Computed values

compound & symmetry & theory & incompressibility [GPa] \\
\hline
CoIr$_3$Sb$_4$Te$_4$ & No. 146 & SevenNet-0 (machine-learned potential) & 114 \\
ZnVN$_2$ & No. 166 & GGA-PBEsol & 251 \\
Ge5S3Se2 & R-3m & PET-MAD-S 1.6 (machine-learned potential) & 57 \\
Ru$_2$Ge & No. 189 & GGA-PBEsol & 249 \\
ZrTiFeAl3 & R3m & PET-OMat-S (machine-learned potential) & 119 \\
ZrV$_2$C$_2$ & No. 166 & GGA-PBEsol & 218 \\
BaNiIn & No. 187 & PET-OMat-S (machine-learned potential) & 37 \\
IrPtAl$_2$ & No. 123 & GGA-PBEsol & 226 \\